DFT results

## tetragonal La2PtGa7 (P-4m2, tetragonal)
r2SCAN results
ρλ product along the least favorable axis: 38.1 ×10⁻¹⁶ Ω m²

## Eu4Sb2O (I4/mmm)
r²SCAN+rVV10 results
ρλ product along the least favorable axis: 466 ×10⁻¹⁶ Ω m²
degree of transport spin polarisation: 100 %

## monoclinic Y2Sc2BCl5 (C2/m, monoclinic)
r2SCAN results
ρλ product along the least favorable axis: 227 ×10⁻¹⁶ Ω m²

## orthorhombic BaAgGa2Sn (Imm2, orthorhombic)
r2SCAN results
ρλ product along the least favorable axis: 28.9 ×10⁻¹⁶ Ω m²

## tetragonal Zr5Hg3 (P4/mmm, tetragonal)
r2SCAN results
ρλ product along the least favorable axis: 38.1 ×10⁻¹⁶ Ω m²
degree of transport spin polarisation: 4 %

## tetragonal Y2Cu3InGa4 (P-4m2, tetragonal)
r2SCAN results
ρλ product along the least favorable axis: 21.0 ×10⁻¹⁶ Ω m²

## YCu2Ga3 (C2/m)
r2SCAN results
ρλ product along the least favorable axis: 28.8 ×10⁻¹⁶ Ω m²

## tetragonal ScCo4B4 (P42/nmc, tetragonal)
r2SCAN results
ρλ product along the least favorable axis: 89.8 ×10⁻¹⁶ Ω m²